Computed values

| Compound | Space group | Method | net magnetization [μB per atom] |
|---|---|---|---|
| WMnPd$_{6}$ | P4/mmm, No. 123 | DFT (r2SCAN) | 0.64 |